Computed values

r2SCAN ΔSCF run on InGaZnO4 (indium gallium zinc oxide) (P2/m), Hf_In-V_Ga pair, Ga and Zn ordered in rows, charge -2, on the In site with 6 O at 2.15 to 2.21 Å, atom: Hf with 7 O at 1.97 to 2.41 Å, part of the defect (remark: such values missed their lab check, which had only other elements; the frozen core may make Hf's shifts 10 to 20% too large) finished: Hf 4f XPS chemical shift vs. Hf on the Ga site (q = +1) = -0.78 eV, Hf 4f initial-state CLS vs. Hf_Ga (q = +1) = -0.70 eV, core-hole screening contribution to the Hf 4f binding-energy shift with respect to substitutional Hf_Ga with charge +1 = -0.08 eV
r²SCAN run on amorphous In-Ga-Zn-O (In:Ga:Zn = 1:1:2), O atom (bonded to 1 Ga and 3 Zn; 2.84 Å from the defect) at an O vacancy holding one H (charge -1; as H on metal; the missing O was bonded to 1 In and 2 Zn; nearest metals Zn at 1.6 Å, Zn at 1.9 Å, In at 2.0 Å, Zn at 3.0 Å and Zn at 3.1 Å) (remark: such values missed their lab check; a learned potential made the glass; it may ionize in a larger cell; metals trap two of the electrons, and in HSE06 such forms are almost never as stable as charge +1; the sign means little, as η is near 1) finished: ¹⁷O quadrupole coupling C_Q (eQV_zz/h) = 2.02 MHz, quadrupole asymmetry parameter η = 0.93
HSE06-D3(BJ)//r2SCAN+rVV10 run on amorphous Al2O3 film surface with an areal OH density of 7.2/nm², reaction O-[C4H12NSi]* + MoOCl4 → O-MoOCl3* + [C4H12NSi]Cl at a full inhibitor layer of bis(dimethylamino)dimethylsilane (bound by SiMe2(NMe2)2 + H* → SiC4H12N* + C2H7N; 1.8 per nm²), less one molecule per cell,, surface cell area 1.11 nm² (remark: not checked against measurements; one patch of a glass that a learned potential made; other bonds change too; the slab has a lower form) finished: adsorbed-product state energy with respect to the isolated reactants = -1.21 eV, ΔE_rxn (separated reactants → separated products) = -0.37 eV
r2SCAN + harmonic transition-state theory run on O vacancy near the interface of SiO2 on Si0.75Ge0.25(001) strained to Si, 0.9 Å into the Si0.75Ge0.25 from interface 1, total charge 0, reaction: Si-Si + HF → Si-F + H-Si (remark: one path at one site in one model; only H's modes are counted, with one too many at the saddle; no tunnelling; not checked against measurements) finished: hydrogen/deuterium rate ratio of the back reaction at 125 °C = 1.0, hydrogen/deuterium rate ratio of the back reaction at 400 °C = 1.0
r²SCAN run on single interstitial Rb atom in a-Si3N4, charge +1 e, most stable site in each amorphous cell, cell-averaged (remark: a learned potential made the glass; the guest binds to a flaw of the glass in some cells) finished: Bader effective charge of Rb, positive for electron loss = 0.79 e, net magnetic moment (spin) = 0 μB
ωB97M-V/SMD//B3LYP-D4 run on Hf–N bond cleavage in Hf(OH)3-NHHf(OH)3 (a cluster model of an oxidized hafnium nitride surface) by HF in aqueous solution, explicit solvation by 3 further H2O, 1 mol dm⁻³ etchant, mechanism in which the metal first coordinates the new ligand (remark: this method missed its lab check; rough, as its top isn't a saddle; the metal has fewer neighbors than in many solids, so may react far more easily than its film; the metal may hold too few waters; ωB97M-V's barriers on metals are below measured ones; forms with a further bridge, which can be much lower, were left out) finished: gas-phase electronic component of the free-energy barrier at 25 °C = 79.1 kJ/mol, implicit solvation term in ΔG‡ (25 °C) = -9.3 kJ/mol, zero-point correction to the Gibbs free energy barrier at 25 °C = -15.6 kJ/mol, thermal enthalpy term in the activation free energy at 25 °C = 4.7 kJ/mol, entropic barrier −TΔS‡ at 25 °C = -12.2 kJ/mol
HSE run on w-AlN:Sc with Sc at 25% of cation sites, filling adjacent (0001) cation layers successively, Al36Sc12N48 supercell, zero stress, monodomain finished: piezoelectric modulus d33 = 6.8 pm/V, piezoelectric modulus d31 = -2.8 pm/V, piezoelectric modulus d15 = -6.1 pm/V, d33,f (clamped film, along c) = 4.59 pm/V
r2SCAN+rVV10 run on Pt(111) (clean surface), reaction HfCl4 → HfCl3* + Cl* at a full inhibitor layer of (dimethylamino)trimethylsilane (bound by SiMe3(NMe2) → SiC5H14N* + ½ H2; 1.8 per nm²), surface cell area 1.67 nm² (remark: the inhibitors move aside, over an unknown barrier) finished: r‡(Hf–Cl) for the reacting atoms = 3.39 Å, r‡(Cl–Pt) for the reacting atoms = 2.33 Å
r²SCAN run on Pca2₁ ZrO2 with 3.12% Mg on cation sites, compensated by vacancies on 1.56% of O sites, Zr31MgO63 SQS supercell, one configuration, matched to the polar phase's (111) plane at -3% biaxial strain, own lowest-energy orientation (remark: not checked against measurements) finished: energy referenced to the polar Pca21 film = 0.0 meV per formula unit
LAK + Boltzmann transport with a constant mean free path run on fluorite-type yttrium(II) hydride, relaxed using the r2SCAN functional (remark: the same calculation in r2SCAN missed its lab check) finished: apparent carrier density 1/(e·abs(⟨RH⟩)) at 295 K = 48.5 ×10²² cm⁻³, Hall mobility μH at 295 K per nanometer of mean free path = 0.0855 cm2/V·s
PBE0-D3(BJ)//ωB97X-D3(BJ) run on unimolecular gas-phase decomposition of Rh(O2CH)3 to Rh(O2CH)2 + O2CH (remark: not checked against measurements) finished: bond dissociation energy at 0 K = 2.84 eV
harmonic transition-state theory on rev-vdW-DF2 run on decomposition of surface-bound SiHCl2 to surface-bound SiCl2 and hydrogen adatom on Rh(211) (remark: this method missed its lab check on barriers; the saddle is mainly another motion than the bond's breaking) finished: lg(k_fwd/s⁻¹) at 200 °C = 9.8, lg(k_fwd/s⁻¹) at 300 °C = 10.3, lg(k_fwd/s⁻¹) at 400 °C = 10.6, base-10 logarithm of the per-site reverse rate constant in s⁻¹ at 300 °C and unit coverages = 1.5
a collision-limit estimate on ωB97M-V//PBE0-D3(BJ) run on the gas-phase reaction InBr3(AsH3) → InBr3 + AsH3 (remark: not checked against measurements; at the collision or kT/h limit) finished: log10(k∞,max/s⁻¹) at 400 °C = 13.1
GGA-PBEsol run on perovskite-structured SrTiO3, (001) film at 0% biaxial strain, space group Cc, pseudocubic axes a ≤ b, single domain at 0 K and fixed strain (remark: the same calculation in r2SCAN+rVV10 missed its lab check; functionals disagree on how polar it is; seems to include a switch that may be irreversible; the cell is polar, so this may be a frozen ferroelectric's response; its symmetry isn't settled; omits the quantum motion that keeps real SrTiO3 non-polar) finished: out-of-plane differential permittivity averaged over fields from −1 to +1 MV/cm = 258, induced out-of-plane polarisation at a field of 1 MV/cm, in the stiffer sense = 10.64 μC/cm², energy-storage density W at 1 MV/cm normal to the film in the stiffer sense = 4.29 J/cm³
r2SCAN+rVV10 on rescaled rev-vdW-DF2 geometries run on one Ga-for-Si substitution 2.5 Å deep in tetragonal WSi2(112) with Si termination (remark: the same calculation in rev-vdW-DF2 missed its lab check on pure metals) finished: formation energy of substitutional Ga at the Si site relative to GaH3(g) − 3/2 H2(g) and Si(s) = -0.89 eV, E_segr from a like site at 4.4 Å depth to this site (negative if exothermic) = 0.07 eV
a mean-field microkinetic model on optB88-vdW//rev-vdW-DF2 (worse than guessing on published processes) run on Ru(butadiene)(ethylbenzene)/O2 thermal ALD process for Ru on Ru(10-15), doses: 10 Pa for 2 s then 100 Pa for 10 s, with 5 s purges, PhEt: ethylbenzene (remark: this model missed its lab check; every site acts as a step edge in the model; the precursor already loosens a ligand as it lands; the model has no sink for the precursor's carbon, so any that stays limits growth; saturation is unsure, as dense layers rebuild the surface; no growth of Ru, with solid RuO2 favoured; that may be false, as this functional puts deposition too far uphill) finished: net Ru gain per ALD cycle at a substrate temperature of 200 °C = 0.00 atoms/nm²
PBE0-D3(BJ)//ωB97X-D3(BJ) run on Cl⁻ production by DEA to gas-phase TiCl3(OAc) with TiCl2(OAc) as the neutral fragment (remark: not checked against measurements) finished: thermodynamic threshold energy at 0 K = -0.30 eV
r2SCAN+rVV10 run on hydroxylated (101) face of α-cristobalite SiO2 with 4.9 OH nm⁻² present as single silanols, band of the bend of SH bonded to Hf (mixed with the torsion of OH bonded to Si; one mode per cell) at the reacting site after the step O-HfCl3* + H2S → O-HfCl2(SH)* + HCl (earlier: HfCl4 binds at O-H and loses Cl as HCl), 1.6 nm² surface cell (remark: not checked against measurements; the product may have lower forms) finished: per-cell infrared absorption intensity for light polarized normal to the surface = 0.1 km/mol
r2SCAN+rVV10 run on t-phase (P42/nmc) HfO2 with Al and Sc dopants on 6.25% and 6.25% of the cation sites and compensating vacancies on 3.12% of the O sublattice, zero stress, one Hf28Al2Sc2O62 special quasirandom structure (SQS) (remark: the tetragonal cell is distorted, and is tetragonal only on average) finished: Z*(Al), mean = 3.09 e, Z*(Hf), mean = 5.16 e, Z*(Sc), mean = 3.90 e, Z*(O), mean = -2.56 e
HSE06 on r2SCAN geometries run on amorphous In-Ga-Zn-O (In:Ga:Zn = 10:1:1), O atom (bonded to 3 In; 3.57 Å from the defect) at interstitial H (charge -1; as a hydroxyl; nearest metals In at 2.4 Å, In at 2.5 Å, In at 2.6 Å, In at 2.9 Å and In at 3.1 Å) (remark: such values missed their lab check; a learned potential made the glass; it may ionize in a larger cell; metals trap two of the electrons, and in HSE06 such forms are almost never as stable as charge +1) finished: ¹⁷O quadrupole coupling C_Q (eQV_zz/h) = 5.40 MHz
harmonic transition-state theory on optB88-vdW//rev-vdW-DF2 run on the reaction Al(CH3)2ClI* → Al(CH3)2I* + Cl* on Al-terminated Al3Ti(110) (remark: the same calculation in rev-vdW-DF2 missed its lab check on barriers; an adsorbate has partly split; a lower path, on which other bonds change too, may exist) finished: base-10 logarithm of the per-site reverse rate constant in s⁻¹ at 300 °C and unit coverages = 7.5
r²SCAN run on hexagonal ZnO (P63mc) in which Al substitutes for 2.08% of the Zn (dopant concentration 8.8×10²⁰ cm⁻³), periodic dopants in charge state q = 0, undoped lattice parameters from r2SCAN, w/o SOC (remark: not checked against measurements) finished: Fermi energy measured from the bottom of the conduction band for rigid filling of the undoped host bands with as many electrons = 1.060 eV, electronic density of states at EF from the undoped band structure, rigidly filled with the same number of conduction electrons = 1.7e+21 per eV per cm³
r2SCAN+rVV10 run on Cu2O(100) with bridging OH at an areal density of 5.6/nm², standing in for copper's native oxide, reaction O-H* + Hf(OiPr)4 → O-Hf(OiPr)3* + iPrOH (Hf(OiPr)4 = tetraisopropoxohafnium), surface cell area 1.43 nm² finished: length of the new Hf-O bond in the product = 1.95 Å
r2SCAN ΔSCF on r2SCAN+rVV10 geometries run on adsorbate-free Si(100) with buckled Si-Si dimers in a p(2×2) arrangement, C atom (in C3H9Si; bonded to 3 H and Si; one of 3 alike) of reacted SiMe3(NHSiMe3) (split into C3H9Si (on Si) and C3H10NSi (on Si)), surface coverage 0.85 nm⁻² (remark: its lab check passed, but had no case like this; other products may be lower) finished: C 1s core ionization energy (relative to the vacuum level of the surface with no adsorbate, calibrated using one experimental peak) = 289.15 eV